Computed values

bare θ-TaN(0001), ending in Ta, ordered monolayer of the phosphonic acid C12H27O3P (R-PO(OH)2 → RPO3H* + ½ H2, R = dodecyl), 3.84 molecules per nm², 2 per cell / rev-vdW-DF2 (remark: not checked against measurements; the uncoated surface has a lower, rebuilt form; a head's P has sunk onto the metal, so it's no plain phosphonate; a packing with broken molecules is lower, so the layer may not last; a proton has passed between the heads, so the equation gives their average form) / monolayer formation energy per molecule from the uncoated substrate and the vapor (negative values favorable) -4.26 eV / SAM formation energy per area vs the unfunctionalized surface and gas-phase precursor (favorable when negative) -16.4 eV/nm²
the aqueous cleavage of the Si-N bond of SiCl(OH)2-NHSiH3 (a cluster model of nitride with leftover Cl) by F⁻ with NH4⁺, 3 further explicit waters, etchant at 1 mol/L, its parts already together, associative path / ωB97M-V/C-PCM//B3LYP-D4 (remark: this method missed its lab check) / relative Gibbs energy of the pre-reactive complex (25 °C, separated reactants as zero) 5.8 kJ mol⁻¹ / Gibbs free energy change at 25 °C from the separated reactants to transition state 1 (Si-F bond-forming step) 27.4 kJ mol⁻¹ / Gibbs energy change from the separated reactants to the first intermediate (adduct) at 25 °C -18.9 kJ mol⁻¹ / G(TS2) − G(separated reactants) for H transfer at 25 °C 46.5 kJ mol⁻¹ / relative Gibbs energy of the adduct INT2 (25 °C, separated reactants as zero) 7.1 kJ mol⁻¹ / ΔG‡ for H transfer via TS3 measured from the separated reactants at 25 °C 15.3 kJ mol⁻¹
β-Si3N4 [P6_3/m, hexagonal], Pd substituting for Si (PdSi), charge +1, spin 1/2, about Cs symmetry, nucleus: Si with 4 N at 1.71 to 1.75 Å, 3.13 Å from the atom with the most spin / HSE06 (remark: the isotropic part lacks core polarization) / ²⁹Si HFC Axx (principal value of smallest magnitude) -3.77 MHz / ²⁹Si hyperfine parameter A2 (principal values ordered by magnitude) -3.97 MHz / silicon-29 hyperfine interaction along the principal axis of strongest coupling -8.09 MHz
P63mc AlN containing 3.0×10²¹ cm⁻³ of Ge_Al substitutional defects (6.25% of Al sites), without spin-orbit coupling, periodic arrangement of neutral dopant atoms, undoped bulk r2SCAN cell dimensions / r2SCAN (remark: not checked against measurements; its carriers are neither clearly free nor bound) / VBM shift upon doping, with host-core alignment -0.064 eV / remaining spectral weight at the top of the valence band 98 % / Ge-projected weight of the valence-band edge 0.9 %
aminated monoclinic HfO2(001) (bridging NH2: 3.8 nm⁻², bridging OH: 3.8 nm⁻²), surface Hf atom (bonded to 5 O and N, and to F of the adsorbate; 1.1 Å below the adsorbate-free surface's top heavy atom; Hf-O 2.08 to 2.32 Å, Hf-N 2.23 Å, Hf-adsorbate F 1.97 Å) beside reacted ClF3 (split into ClF (with no bond to the surface) and 2 × F (on Hf)), adsorbate coverage of 0.95 per nm² / r²SCAN ΔSCF on r²SCAN+rVV10 geometries (remark: its lab check passed, but had no case like this; the surface is metastable, as it has a lower form; other products may be lower; less sure for a transition metal in a compound) / EB(Hf 4f7/2) − EB(substrate Hf 4f7/2) 0.30 eV / initial-state term of ΔEB(Hf 4f7/2) relative to the substrate line 0.03 eV / screening component of the substrate-referenced hafnium 4f7/2 binding-energy shift 0.27 eV
crystalline AlP (F-43m) containing 6.25 Be_Al impurities per hundred Al sites (1.5×10²¹ cm⁻³), without spin-orbit coupling, periodic arrangement of neutral dopant atoms, undoped bulk r2SCAN cell dimensions / TASK on r²SCAN geometries (remark: not checked against measurements) / relative band velocity at EF (doped/undoped, with the dopant-array band-folding correction) 1.01 / unfolded-band spectral weight at kF 90 % / projection of the band onto Be atoms at the Fermi surface 2.2 % / pre-doping band weight on the replaced atom at EF 1.0 %
gaseous AsH(tBu), name: (tert-butyl)hydridoarsenic / binary-encounter-Bethe (BEB) theory on Hartree-Fock orbitals with an ωB97M-V threshold (remark: this method missed its lab check) / total electron-impact ionization cross section at the peak 15.0 Å²
H2 adsorbate on Ru(10-15) with a preadsorbed Me-amd density of 2.4 nm⁻², 1.69 nm² cell, Me-amd: N,N'-dimethylacetamidinate / RPBE//rev-vdW-DF2 (remark: the same calculation in rev-vdW-DF2 missed its lab check on clean surfaces; an adsorbed state may be short-lived; it may split as it lands; the clean surface's cell may differ in width) / ΔΔE_ads vs. clean surface (positive = weaker binding) 0.30 eV
EtOH adsorbed on α-cristobalite SiO2(101) with 4.9 Si-H per nm², coverage 0.61 per nm², intact / ωB97M-V//r²SCAN+rVV10 (remark: not checked against measurements) / Ead (negative values indicate attraction to the surface) -0.38 eV
polar orthorhombic HfO2 (space group Pca2_1) with 6.25% of the cations replaced by Mg and 6.25% by Mo, zero external stress, one Hf28Mg2Mo2O64 SQS supercell, one domain, index 1 for the long axis and 3 for the polar axis, pointing along P relative to fluorite / HSE06 (remark: not checked against measurements) / C44 88 GPa / C55 69 GPa / C66 112 GPa
pristine (110) face of RuO2, ordered monolayer of the phosphonic acid C8H19O3P (R-PO(OH)2 → RPO3H* + H*, R = octyl, H* on a surface anion) / BEEF-vdW on rev-vdW-DF2 geometries (remark: not checked against measurements; r2SCAN+rVV10's magnetism here may be an artefact; a small difference, which magnifies errors; at one density or more, not every molecule is bonded to the surface; at one density or more, protons moved, so the layer isn't quite the equation's product; at one density or more, without spin, though the layer may be magnetic) / grafting energy per additional molecule between grafting densities of 3.40 and 5.10 nm⁻² (negative = favourable) -1.2 eV
initially bare Cu(110), then modified (added S: 11.2 per nm²), recoil ejection of S from the surface, kick along the outward normal to the S atom, which has 4 S-Cu bonds to the surface and is outermost, 0.72 nm² cell at 0 K / r2SCAN / mean sulfur-copper bond length to the surface before the kick 2.23 Å / q(S) of the kicked atom (Bader partitioning, before recoil) -0.64 e / average QTAIM charge of the Cu atoms directly bonded to it before the impulse 0.45 e